DFT results

Compound  Case  Method  Remark  Stable charge state at the VBM of amorphous In3GaZn2O8 [e]
oxygen vacancy with incorporated sulfur near the interface between amorphous Al2O3 and the amorphous In3GaZn2O8 beneath it  depth in a-In3GaZn2O8 = 0.4 Å, relative to interface 1  TASK  one site in one model; shallow levels aren't counted; the passivant doesn't stay bonded at the defect; includes a wider rearrangement of the stack; a more oxidized form may be more stable; its depth differs with its charge  6